DFT results

| Formula | Symmetry | Method | Reflectance at a wavelength of 450 nm [%] | Reflectance at a wavelength of 550 nm [%] | Reflectance at a wavelength of 633 nm [%] | Reflectance at a wavelength of 650 nm [%] |
|---|---|---|---|---|---|---|
| CaCuAgSn2 | I-4m2 | r²SCAN | 52 | 42 | 42 | 42 |
| V-Cu-Zn compound VCu3Zn2 | No. 123 | r²SCAN | 59 | 57 | 60 | 61 |
| Ti-Nb-Pd compound Ti3NbPd | No. 12 | r²SCAN | 51 | 54 | 59 | 59 |
| Sc2PSe | R-3m | r²SCAN | 32 | 28 | 25 | 25 |
| LaPdSb2 (lanthanum palladium antimonide) | No. 129 | r²SCAN+rVV10 | 40 | 44 | 45 | 48 |
| Sc-Co-Pt-Sn compound ScCoPtSn | No. 216 | r²SCAN | 43 | 58 | 58 | 57 |
| Ti-Nb-Mn compound TiNb5Mn6 | No. 71 | r²SCAN | 63 | 64 | 62 | 62 |
| Li-Rh-Cd compound LiRh3Cd4 | No. 139 | r²SCAN | 46 | 54 | 60 | 61 |
| HfCuSi (hafnium copper silicide) | No. 139 | r²SCAN | 46 | 47 | 48 | 48 |
| HfTaCu | P4/nmm | r²SCAN | 55 | 52 | 51 | 50 |
| La-Y compound La7Y | No. 225 | r²SCAN | 71 | 73 | 69 | 69 |
| Mn2Fe3Ga3 | Pmmm | r²SCAN | 50 | 54 | 54 | 54 |